CoRuTa (P6_3/mmc, No. 194) was studied in r²SCAN (remark: without LO-TO splitting), where its highest phonon wavenumber at q = 0 (without LO–TO splitting) equals 270 1/cm. Within EAM (force field), AlNi5 (P-62m, No. 189) (remark: without LO-TO splitting) is found to have a highest phonon wavenumber at q = 0 (without LO–TO splitting) of 359 1/cm. InPt4 (Imma, No. 74) was studied in GGA-PBEsol (remark: without LO-TO splitting), where its highest phonon wavenumber at q = 0 (without LO–TO splitting) equals 199 1/cm. Within GGA-PBEsol, AgIn4La5 (P4/mmm, No. 123) (remark: without LO-TO splitting) is found to have a highest phonon wavenumber at q = 0 (without LO–TO splitting) of 118 1/cm. MgScZr (I4mm, No. 107) was studied in PET-OMat-S (machine-learned potential) (remark: without LO-TO splitting), where its highest phonon wavenumber at q = 0 (without LO–TO splitting) equals 229 1/cm. Within GGA-PBEsol, GeMg2Se4 (I-42m, No. 121) (remark: without LO-TO splitting) is found to have a highest phonon wavenumber at q = 0 (without LO–TO splitting) of 287 1/cm. Ge2La2OY2 (I4/mmm, No. 139) was studied in GGA-PBEsol (remark: without LO-TO splitting), where its highest phonon wavenumber at q = 0 (without LO–TO splitting) equals 446 1/cm. Within PET-MAD-S 1.6 (machine-learned potential), CGe11 (C2, No. 5) (remark: without LO-TO splitting) is found to have a highest phonon wavenumber at q = 0 (without LO–TO splitting) of 532 1/cm. Hf3TaSe8 (P2/m) was studied in rVV10 (remark: without LO-TO splitting), where its highest phonon wavenumber at q = 0 (without LO–TO splitting) equals 219 1/cm. Within PET-OMat-S (machine-learned potential), Al2Ni2PtRu (P4mm, No. 99) (remark: without LO-TO splitting) is found to have a highest phonon wavenumber at q = 0 (without LO–TO splitting) of 336 1/cm. Within GGA-PBEsol, Ba4PtP (C2/c) (remark: without LO-TO splitting) is found to have a highest phonon wavenumber at q = 0 (without LO–TO splitting) of 210 1/cm. Within GGA-PBEsol, NbMoCr2C2 (P4mm) (remark: without LO-TO splitting) is found to have a highest phonon wavenumber at q = 0 (without LO–TO splitting) of 697 1/cm. PdAuCuSn2 (P3m1) was studied in GGA-PBEsol (remark: without LO-TO splitting), where its highest phonon wavenumber at q = 0 (without LO–TO splitting) equals 197 1/cm. Fe4RuV5 (P4/mmm, No. 123) was studied in MACE-MPA-0 (machine-learned potential) (remark: without LO-TO splitting), where its highest phonon wavenumber at q = 0 (without LO–TO splitting) equals 283 1/cm. Br2CuLi4N (Immm, No. 71) was studied in PET-OMAD-S (machine-learned potential) (remark: without LO-TO splitting), where its highest phonon wavenumber at q = 0 (without LO–TO splitting) equals 778 1/cm. Cd2F5K (Immm, No. 71) was studied in SevenNet-0 (machine-learned potential) (remark: without LO-TO splitting), where its highest phonon wavenumber at q = 0 (without LO–TO splitting) equals 412 1/cm.